Formula, Symmetry, Case, Functional, Volume per atom [Å³/atom]
Sr5CaO6, C2/m, -2% biaxial strain in the (010) plane, rigid-ion Morse (force field), 16.0
VTiCSi, P-3m1, -2.4% uniaxial strain along [0001], HSE12s, 11.6
cubic double perovskite NbScPb2O6, -, -, r²SCAN, 13.5
HgGe2SnS4, Cmmm, -, PET-OMat-S (machine-learned potential), 21.7